Calculated properties

Crystal  Space group  System  Method  Remark  Specific surface energy [J/m2]
Pt2CuGa  I4/mmm  (100) surface, 7.9 Å film  r2SCAN meta-GGA  -  1.81
ScTiP(101) surface  P4/nmm  film 13.1 angstroms in thickness  HSE06 hybrid DFT  doubtful: it includes the strain energy of another functional's geometry  2.22
Ag₄CuZn₅(110) surface  P4/mmm  film 8.4 angstroms in thickness  r2SCAN meta-GGA  -  1.07
Hf2Ni2Au  P4/mbm  (100) surface, 10.4 Å film  GGA-PBEsol  -  2.26
Ti₆PtGe₂(101̄0) surface  P6̄2m  film 12.4 angstroms in thickness  GGA-PBEsol  -  2.32
WRh₂(010) surface  Pnma  film 8.7 angstroms in thickness  WC  doubtful: it includes the strain energy of another functional's geometry  3.00
Fe₄CoGa₂(0001) surface  R3̄m  film 5.8 angstroms in thickness  HSE06 hybrid DFT  doubtful: it includes the strain energy of another functional's geometry  1.83
EuRu₂As₂(101) surface  I4/mmm  film 11.6 angstroms in thickness  PET-OMat-S (machine-learned potential)  -  1.51
La₅Cu₄Zn(110) surface  P4/mmm  film 10.2 angstroms in thickness  HSE06 hybrid DFT  doubtful: it includes the strain energy of another functional's geometry  0.79
Ta3VN4  P-6m2  (11-20) surface, 5.8 Å film  GGA-PBEsol  doubtful  3.28
Ta₂RuNiSi₂(112̄0) surface  R3m  film 8.1 angstroms in thickness  HISS  doubtful: it includes the strain energy of another functional's geometry  2.83
YZnNiGe₂(100) surface  I4̄m2  film 6.0 angstroms in thickness  HSE06 hybrid DFT  doubtful: it includes the strain energy of another functional's geometry  1.43
MnFe₃Ni(110) surface  I4mm  film 9.8 angstroms in thickness  MEAM (force field)  -  2.02
La₃NiCu₃(001) surface  C2/m  film 14.5 angstroms in thickness  HSE06 hybrid DFT  doubtful: it includes the strain energy of another functional's geometry  0.94
Sc₂Te(100) surface  C2/m  film 22.5 angstroms in thickness  GGA-PBEsol  -  0.63
Mg₃Au₂Ag₂(112̄0) surface  R3̄m  film 9.2 angstroms in thickness  r2SCAN meta-GGA  -  0.94
SrGeTeO₆(112̄0) surface  P312  film 10.2 angstroms in thickness  r2SCAN meta-GGA  -  1.27
MnFe₂Co₃(010) surface  Cmmm  film 4.0 angstroms in thickness  PBEsol+SOC  -  2.53
TiTaMoIr(110) surface  F4̄3m  film 4.4 angstroms in thickness  r2SCAN meta-GGA  -  2.71
Pb2Sn2S3Se  R-3m  (10-10) surface, 6.0 Å film  LAK  doubtful: it includes the strain energy of another functional's geometry  0.24
Ca₄AuAgN₂(010) surface  Amm2  film 8.8 angstroms in thickness  r2SCAN meta-GGA  -  1.18
BaZnSi  P63/mmc  (11-20) surface, 6.4 Å film  r2SCAN meta-GGA  -  0.87
MgCd₂S₂Se(100) surface  Imm2  film 8.3 angstroms in thickness  PBEsol+D3  doubtful: it includes the strain energy of another functional's geometry  0.67
PdCrO4  Cmmm  (010) surface, 9.5 Å film  PET-OMat-S (machine-learned potential)  -  1.04
V₅Co(010) surface  Cmmm  film 18.3 angstroms in thickness  PET-OMat-S (machine-learned potential)  -  2.92
CrIr2  Cmcm  (001) surface, 8.5 Å film  r2SCAN+rVV10  -  3.19
HfTa3Si2  Fmm2  (110) surface, 8.8 Å film  GGA-PBEsol  -  2.60
NiAu4Cu5  P4/mmm  (110) surface, 4.1 Å film  r2SCAN+rVV10  -  1.70
CsInBr₃(010) surface  P1̄  film 15.0 angstroms in thickness  DFT-LDA  doubtful: it includes the strain energy of another functional's geometry  0.14
Al4GaP3As2  Cm  (010) surface, 5.9 Å film  SevenNet-l3i5 (machine-learned potential)  -  0.82
Ti₂Ru(010) surface  Cmcm  film 13.2 angstroms in thickness  HSE06 hybrid DFT  doubtful: it includes the strain energy of another functional's geometry  2.74
La₃Pd₂Si₂N₃(100) surface  I4/mmm  film 7.7 angstroms in thickness  r2SCAN+SOC  doubtful: it includes the strain energy of another functional's geometry  1.22